compound  system  functional  remark  indium-115 isotropic HFC constant [MHz]  axial component of the ¹¹⁵In hyperfine tensor, (A∥ − a_iso)/2 [MHz]
bixbyite In2O3  fluorine interstitial paired with a fluorine interstitial, charge -1, spin 1/2, about C1 symmetry, nucleus: In with 6 O at 2.12 to 2.26 Å, 2.26 Å from the atom with the most spin  HSE06  the isotropic part lacks core polarization  -60.7  -2.01